Simulation summary

Crystal; Symmetry; Case; Functional; Result
Pr3HfSb5; P63/mcm; -; r2SCAN; formation energy -1.10 eV/atom
Ge2Te3; #15; temperature: 300; r2SCAN+rVV10; "maximum directional lattice thermal conductivity at room temperature from the Boltzmann transport equation with r2SCAN 0.70 W/m·K; isotopically pure average lattice thermal conductivity at room temperature (r2SCAN, BTE) 0.57 W/m·K; proportion of heat-carrying phonon scattering due to four-phonon interactions in an r2SCAN BTE calculation at room temperature 15.9 %; phonon mean-free-path at a normalised accumulated thermal conductivity of 0.5 at room temperature (Peierls–Boltzmann equation, r²SCAN) 26.9 nm; κ_ph,a (300 K, r2SCAN BTE) 0.62 W/m·K; κ_ph(300 K) parallel to b from the Peierls–Boltzmann equation at the r²SCAN level 0.70 W/m·K"